A Zn atom (neighbours O at 1.89, 1.96 and 1.97 Å; H at 1.74 Å; nearest metal Zn at 2.96 Å; 1.74 Å from the defect) at an O vacancy holding one H (charge +1; as H on metal; the missing O was bonded to 2 In and 2 Zn; nearest metals In at 1.9 Å, Zn at 1.9 Å, In at 2.4 Å, Zn at 2.4 Å and Zn at 3.7 Å) in amorphous In-Ga-Zn-O (In:Ga:Zn = 2:1:3) was studied in HSE06 ΔSCF on r²SCAN geometries (remark: not checked against measurements; a learned potential made the glass; without the cell's charged background, about 0.2 eV higher per unit of positive charge), where its Zn 2p BE shift vs. mean Zn BE of the defect-free film equals 0.39 eV.

An In atom (with a share of the trapped electrons; neighbours O at 2.17, 2.24, 2.25 and 2.55 Å; nearest metal In at 2.86 Å; 0.99 Å from the defect) at an O vacancy (charge 0; the missing O was bonded to 2 In and 1 Ga; nearest metals In at 1.0 Å, In at 2.2 Å, Ga at 2.9 Å, Ga at 3.4 Å and Zn at 3.7 Å) in amorphous InGaZnO4 (cooled at 270 K/ps) was studied in DFT (r2SCAN) (remark: a learned potential made the glass; the structure isn't a minimum in HSE06), where its increase in s-electron count within the atomic sphere relative to the same atom without the defect equals 0.16.

Al(acac)I* → AlI* + acac* on the Al/Rh-terminated RhAl(110) surface (acac: acetylacetonate) was studied in harmonic transition-state theory on r²SCAN+rVV10//rev-vdW-DF2 (remark: the same calculation in rev-vdW-DF2 missed its lab check on barriers; a pose with a barely broken bond is lower), where its log10 of the rate constant of the forward reaction in s⁻¹ at 200 °C equals -7.1, its log10 of the rate constant of the forward reaction in s⁻¹ at 300 °C equals -3.6 and its log10 of the rate constant of the forward reaction in s⁻¹ at 400 °C equals -1.1.

Within harmonic transition-state theory on RPBE//rev-vdW-DF2, the reaction Mo((CH3)3CNH)((CH3)3CN)(NH)* → Mo((CH3)3CN)2(NH)* + H* on Mo/N-terminated β-Mo2N(001) is found to have a log10 of the rate constant of the forward reaction in s⁻¹ at 200 °C of 2.9, a log10 of the rate constant of the forward reaction in s⁻¹ at 300 °C of 4.7, a log10 of the rate constant of the forward reaction in s⁻¹ at 400 °C of 6.0 and a log10 of the reverse rate coefficient in s⁻¹ per surface site at 300 °C, for unit coverages of the reacting species of 2.7.

the N-terminated NaCl-type TiN(111)/fcc Ir(111) heterostructure (listed from the bottom up, matched at 13:16 surface cells, strained by up to 0.4%, each crystal's close-packed rows turned from the last one's by 14°) was studied in LAK + Landauer transport (remark: the same calculation in r2SCAN missed its lab check on sharp joins of pure metals; an idealized interface), where its areal resistance equals 1.75 fΩ m², its avg. electron reflectance as seen from the bottom TiN side equals 68.6 %, its ⟨R⟩ for electrons impinging from the top Ir lead equals 77.5 % and its areal Landauer conductance equals 0.4168 ×10¹⁵ S/m².

Ru(cyclo-C(CH2CH3)CCHCHCH)* → Ru* + cyclo-C(CH2CH3)CCHCHCH* on Ru(10-15) was studied in r²SCAN+rVV10//rev-vdW-DF2 (remark: the same calculation in rev-vdW-DF2 missed its lab check; no saddle, and the path may rise further), where its barrier along the proposed path, relative to the adsorbed reactant equals 0.88 eV.

Within ωB97M(2)//PBE0-D3(BJ), the gas-phase reaction GeCl3(OEt) → GeCl3 + OEt (remark: not checked against measurements) is found to have a bond-breaking enthalpy at 298 K of 369.4 kJ/mol.

Within rev-vdW-DF2, the H-transfer step from adsorbed CH2N to the Ir(111) surface, CH2N* → HCN* + H* (remark: the saddle is mainly another motion than the bond's breaking) is found to have a dTS(C-H), breaking bond of 1.20 angstrom, a modulus of the imaginary harmonic frequency of the transition structure on a rigid slab of 48 cm^-1, a net Bader charge of the adsorbate at the transition state of -0.45 e and a ZPVE correction to the forward barrier height of -0.11 eV.

Within r²SCAN ΔSCF on r²SCAN+rVV10 geometries, an O atom (in a molecule with no bond to the surface; bonded to C; accepting an H bond from O) of intact adsorbed hexafluoroacetylacetone (enol) on amorphous SiO2 bearing 4.1 silicon-bound CH3 groups per square nanometer (coverage 0.69 per nm²) (remark: its lab check passed, but had no case like this; one small patch, and a learned potential made the glass; at best metastable, as a reacted form is lower) is found to have an O 1s core ionization energy (relative to the vacuum level of the surface with no adsorbate, calibrated using one experimental peak) of 537.41 eV, a XPS chemical shift of O 1s from the substrate component of 0.08 eV, an O 1s BE shift from the substrate line (initial-state part only) of 0.69 eV and a relaxation contribution to the O 1s chemical shift with respect to the substrate peak of -0.61 eV.

Within r²SCAN+rVV10, a P4mm PbZr0.5Ti0.5O3(001) slab between two IrO2-terminated SrIrO3(001) electrodes held at the same potential (17 cation planes thick, ending in PbO, ordered alloy, cubic perovskite SrIrO3 strained to fit the film, abrupt single-domain model, at the interface that the polarization points away from) (remark: not checked against measurements) is found to have a number of contacts from film O to electrode Ir, normalized by interface area of 6.3 per nm², a shortest O(film)–Ir(electrode) distance of 1.89 angstrom and an interatomic distance averaged over O(film)···Ir(electrode) contacts of 1.92 angstrom.

The reaction Mo(NMe2)4 → C8H23MoN4* + H* (by C-H scission, on the surface's metal atoms; Mo(NMe2)4 = tetrakis(dimethylamido)molybdenum) at a full inhibitor layer of aniline (bound by aniline → C6H6N* + ½ H2; 4.5 per nm²) on TiN (100), bare (1.78 nm² cell) was studied in rev-vdW-DF2//r²SCAN+rVV10 (remark: not checked against measurements; from a constrained structure, not a true saddle; the inhibitors move aside, over an unknown barrier), where its apparent activation energy relative to the separated reactants equals 3.88 eV and its shift of the transition-state energy by the inhibitor, inhibited less uninhibited surface, each at its best site equals 6.32 eV.

F⁺ fragment ion production via e⁻ + SbF2Br → SbFBr + F⁺ + 2e⁻ in the gas phase was studied in PBE0-D3(BJ)//ωB97X-D3(BJ) (remark: not checked against measurements), where its thermochemical threshold at 0 K equals 22.03 eV.

Within DFT (LDA), wurtzite GaN co-doped with Ca (33.3% of cation sites) and Ta (16.7% of cation sites) (stress-free, one quasi-random Ga24Ca16Ta8N48 cell, lowest unconstrained path found for polarization reversal in 48 formula units) (remark: not checked against measurements) is found to have a polarisation switching barrier of 36.8 meV per formula unit.

A surface O atom (bonded to H and Hf, and to Hf of the adsorbate; level with the adsorbate-free surface's top heavy atom) beside intact adsorbed Hf(NMe2)4 on hydroxylated monoclinic HfO2 (-111) facet with 2.3 terminal OH and 2.3 μ-OH groups per nm² (coverage 0.76 per nm²) was studied in HSE06 ΔSCF on r²SCAN+rVV10 geometries (remark: its lab check passed, but had no case like this; at best metastable, as a reacted form is lower), where its O 1s core ionization energy (relative to the vacuum level of the surface with no adsorbate, calibrated using one experimental peak) equals 536.94 eV and its XPS chemical shift of O 1s from the substrate component equals 1.74 eV.

the SiHCl2 + NH3 abstraction channel of the gas-phase SiH2Cl2 + NH2 reaction was studied in transition-state theory with Eckart tunneling on PBE0-D3(BJ)//ωB97X-D3(BJ), where its log10 of the high-pressure-limit rate constant (cm³ molecule⁻¹ s⁻¹) at 100 °C equals -12.8, its log10 of the high-pressure-limit rate constant (cm³ molecule⁻¹ s⁻¹) at 200 °C equals -12.7, its log10 of the high-pressure-limit rate constant (cm³ molecule⁻¹ s⁻¹) at 300 °C equals -12.7 and its log10 of the high-pressure-limit rate constant (cm³ molecule⁻¹ s⁻¹) at 400 °C equals -12.6.

Within DFT (r2SCAN), an In atom (bonded to 5 O; 3.35 Å from the defect) at interstitial H (charge +1; as a hydroxyl; nearest metals In at 2.7 Å, In at 2.7 Å, In at 2.9 Å, Ga at 2.9 Å and In at 3.0 Å) in a-In-Ga-O (cation ratio In:Ga = 1:1) (remark: such values missed their lab check, which had only other elements; a learned potential made the glass) is found to have an indium-115 quadrupolar coupling C_Q of 234 MHz and an asymmetry parameter η of the electric field gradient tensor of 0.74.

PH3 on hydroxylated wurtzite-phase ZnO(0001) carrying 5.6 μ-OH groups per nm² (coverage 0.92 per nm², intact) was studied in r²SCAN+rVV10 (remark: the slab has an unscreened polarization field; a bond of the surface opens), where its deformation energy of the substrate equals 0.45 eV, its adsorbate preparation energy equals 0.05 eV, its ΔE_int of the deformed adsorbate and slab equals -0.99 eV, its adsorption energy contribution from nonlocal vdW correlation equals -0.19 eV, its ΔZPE of adsorption equals 0.09 eV and its highest adsorbate harmonic frequency equals 2483 cm^-1.

the reaction SiH2F2* → SiHF2* + H* on Si-terminated NiSi2(111) was studied in rev-vdW-DF2, where its dTS(Si-H), breaking bond equals 1.67 angstrom, its modulus of the imaginary harmonic frequency of the transition structure on a rigid slab equals 306 cm^-1, its net Bader charge of the adsorbate at the transition state equals -0.29 e and its ZPVE correction to the forward barrier height equals -0.09 eV.

One triplet O2 molecule in vitreous HfSiO4 (at one cell's bottleneck, in a ring of 2 Hf, 6 Si and 8 O atoms, centred 1.45 Å from the nearest atom of the undisturbed glass, closest contact O to O 2.42 Å, at the transition state) was studied in r²SCAN+rVV10 (remark: a learned potential made the glass; bonds of the glass change; the search can miss sites where the gas takes an electron or reacts), where its highest harmonic frequency of the guest (host atoms fixed) equals 1600 cm^-1, its ω_harm of the guest (2nd highest mode, fixed host) equals 250 cm^-1, its 3rd highest harmonic frequency of the guest (host atoms fixed) equals 230 cm^-1, its guest harm. vib. freq. (4th highest, glass fixed) equals 170 cm^-1 and its guest harm. vib. freq. (5th highest, glass fixed) equals 150 cm^-1.

Within r²SCAN+rVV10, antipolar orthorhombic (Pbca) HfO2 with Y on 6.25% of the cation sites, Si on 3.12% of the cation sites and compensating vacancies on 1.56% of the O sites (stress-free, one quasi-random Hf29Y2SiO63 cell) (remark: not checked against measurements) is found to have a pseudocubic lattice parameter, shortest axis of 5.014 angstrom, a middle pseudocubic lattice parameter of 5.071 angstrom and a longest edge of the pseudocubic cell of 5.217 angstrom.

Within optB88-vdW//rev-vdW-DF2, the surface step CH3OH* + Cl* → CH3O* + HCl* on the (110) face of tungsten (remark: the same calculation in rev-vdW-DF2 missed its lab check) is found to have an activation energy Ea (reference: reactants adsorbed separately) of 1.31 eV.

Within ωB97M-V//ωB97X-D3(BJ), the gas-phase electron-impact dissociative ionization e + AsO2I → AsO2⁺ + I + 2e (remark: not checked against measurements) is found to have a thermochemical threshold at 0 K of 11.89 eV.

The complex formed by a N interstitial defect and Bi at a substitutional site (N_i–Bi_Si) in Si (charge +2, Cs symmetry) was studied in PBEsol at r²SCAN's lattice, where its average distance between the defect N and its 2 neighbouring Si atoms in a supercell of 64 lattice sites sampled at a single k-point equals 1.730 angstrom.

Within HSE06 on r²SCAN geometries, an O vacancy (charge +1; the missing O was bonded to 3 Ga; nearest metals Ga at 1.7 Å, Ga at 1.8 Å, Ga at 2.3 Å, Ga at 2.7 Å and Ga at 3.4 Å) in a-In-Ga-O (cation ratio In:Ga = 1:5) (remark: not checked against measurements; a learned potential made the glass; the structure isn't a minimum in HSE06; this form is never the stable one in HSE06) is found to have an overall ESR hyperfine broadening from In, Ga and H nuclei (standard deviation σ) of 62.9 mT, a standard deviation of the complete electron paramagnetic resonance line shape from hyperfine coupling to all indium, gallium and hydrogen nuclei but the single largest contributor of 29.3 mT and a spin participation number divided by the number of atoms in the cell (N ≈ 180) of 0.041.